{"formula": "Ba4FeBi3O12", "sg": "Im-3m", "case": "neutral O vacancy (next to 2 Bi), 40-atom cell, from the pure elements", "xc": "GGA-PBEsol", "remark": "doubtful", "formation energy [eV]": 2.0}
{"formula": "TlYSeTe (11-20)", "sg": "P-6m2", "case": "10.5 Å thick film", "xc": "HSEsol", "ionization potential [eV]": 4.7}
{"formula": "HfPd2Cu", "sg": "I4/mmm", "case": "(100) surface, 9.8 Å film", "xc": "r2SCAN+SOC", "density of states within about 0.2 eV of the Fermi level [states/eV per atom]": 0.670}
{"formula": "V3Mo2Rh", "sg": "P4/mmm", "xc": "HISS", "calculated band gap [eV]": 0.0}
{"formula": "WSiC2", "sg": "R3m", "case": "Sb substituting for W (site 2 of 4), 6.25% Sb", "xc": "BEEF-vdW", "density of states within about 0.4 eV of the Fermi level [states/eV per atom]": 0.340}
{"formula": "RhFeBaP2", "sg": "I-4m2", "xc": "HSE", "remark": "doubtful: it includes the strain energy of another functional's geometry", "formation energy [eV/atom]": -0.8}
{"formula": "Mg2C3 (100)", "sg": "C2/m", "case": "9.3 Å thick film", "xc": "N12-SX", "calculated band gap [eV]": 1.7}
{"formula": "ordered Mg0.5Zn0.5S", "sg": "Pmc21", "xc": "PET-OMAD-S+D3(BJ) (machine-learned potential)", "volume [Å³/atom]": 20}
{"formula": "Ni3Pt5Co2", "sg": "C2/m", "xc": "SOGGA", "magnetic moment [μB/atom]": 0.8}
{"formula": "hexagonal CdTe", "case": "Zn incorporated on the Cd sublattice, sublattice concentration 1/18", "xc": "HSE", "remark": "doubtful: it includes the strain energy of another functional's geometry", "substitution energy [eV]": 0.0}
{"formula": "IrIn2", "sg": "Fm-3m", "case": "(110) surface, 11.2 Å film", "xc": "r²SCAN", "remark": "doubtful", "density of states within about 0.2 eV of the Fermi level [states/eV per atom]": 0.433}
{"formula": "KAsF6", "sg": "C2/m", "case": "(001) surface, 12.6 Å film", "xc": "LDA", "ionization potential [eV]": 9.8}
{"formula": "Sn6CdZnTe8", "sg": "I4/mmm", "xc": "r²SCAN", "formation energy [eV/atom]": -0.3}
{"formula": "KFeMo2O8", "sg": "P-3", "case": "neutral Fe-on-Mo antisite, 36-atom cell", "xc": "HSE", "calculated widest gap near the Fermi level [eV]": 3.052, "calculated gap between filled and empty levels [eV]": 3.052, "net spin moment of the cell [μB]": 17, "largest spin moment on one atom [μB]": 4.194}
{"formula": "CeS2", "sg": "P4/nmm", "case": "P incorporated on the S sublattice (8-fold site), sublattice concentration 1/16", "xc": "HSE", "remark": "doubtful: the cells may be in different spin or electronic states, so their differences needn't come from the stated change", "net spin moment of the cell [μB]": 6.994}
{"formula": "Zn3PtSc3Si2", "sg": "P-62m", "xc": "GGA-PBEsol", "elastic constant C33 [GPa]": 167.1, "elastic constant C44 [GPa]": 85.63, "Poisson's ratio (Hill average)": 0.285, "longitudinal speed of sound in a polycrystal [km/s]": 5.430, "transverse speed of sound in a polycrystal [km/s]": 2.978, "elastic Debye temperature [K]": 388.9}
{"formula": "AlMo", "sg": "Fd-3m", "xc": "LDA", "remark": "doubtful: the average over energy may be far from the value at the Fermi level itself, and can even change the other way", "density of states within about 0.4 eV of the Fermi level [states/eV per atom]": 0.371}
{"formula": "RaCa2As2", "sg": "P-3m1", "case": "(10-11) surface, 11.2 Å film", "xc": "HISS+SOC", "ionization potential [eV]": 3.6}
{"formula": "Pd2PtTe6", "sg": "P-3m1", "case": "I incorporated on the Te sublattice (site 2 of 3), sublattice concentration 1/24", "xc": "v2-sregTM", "density of states within about 0.4 eV of the Fermi level [states/eV per atom]": 0.465}
{"formula": "PtBr3", "sg": "C2/c", "xc": "r²SCAN", "formation energy [eV/atom]": -0.5, "observed": "PtBr3 (R-3): formation enthalpy = -28.9 kcal/mol (298 K)"}
{"formula": "InAlTe3", "sg": "Cc", "xc": "HSE", "shortest distance between two atoms [Å]": 2.550}
{"formula": "VMo7", "sg": "R-3m", "case": "Nb substituting for V, 1 in 4", "xc": "r²SCAN", "density of states within about 0.4 eV of the Fermi level [states/eV per atom]": 0.524}
{"formula": "BiAl2SbO8", "sg": "Cmmm", "case": "neutral Al vacancy, relative to the pure elements, supercell of 24 atoms", "xc": "BEEF-vdW", "formation energy [eV]": 12.5}
{"formula": "MoNb5Ti2 (100)", "sg": "I4/mmm", "case": "6.8 Å thick film", "xc": "r²SCAN", "mean distance to the nearest neighbour [Å]": 2.731, "distance between the film's outermost nuclei [Å]": 4.593, "shortest distance between two atoms [Å]": 2.701}
{"formula": "Mn3Hf2Ge", "sg": "P63/mmc", "xc": "HISS", "calculated band gap [eV]": 0.0}
{"formula": "FeCo2Ni2", "sg": "Cm", "xc": "GGA-PBEsol", "volume [Å³/atom]": 11}
{"formula": "Ag2Au3Ba3 (110)", "sg": "Cmcm", "case": "8.8 Å thick film", "xc": "SG4", "work function [eV]": 2.3}
{"formula": "rutile HfO2", "sg": "P42/mnm", "xc": "LDA", "remark": "doubtful: it includes the strain energy of another functional's geometry", "formation energy [eV/atom]": -3.8, "observed": "HfO2 (monoclinic, P21/c): formation enthalpy = -1145 kJ/mol"}
{"formula": "AlIn4PSb4", "sg": "R3m", "case": "neutral P antisite on the In site (site 2 of 4), calculated in a cell of 30 atoms", "xc": "HSE", "remark": "doubtful: the average over energy may be far from the value at the Fermi level itself, and can even change the other way", "density of states within about 0.4 eV of the Fermi level [states/eV per atom]": 0.045}
{"formula": "V5Hf", "sg": "P2/m", "xc": "SOGGA", "volume [Å³/atom]": 14}
{"formula": "InNi2La", "sg": "Pmma", "case": "Hg incorporated on the In sublattice, sublattice concentration 1/8", "xc": "LDA", "remark": "doubtful: it includes the strain energy of another functional's geometry", "substitution energy [eV]": 0.0}
{"formula": "Zr5HfN5", "sg": "C2/m", "xc": "GGA-PBEsol", "remark": "without LO-TO splitting", "highest zone-center phonon [cm-1]": 546}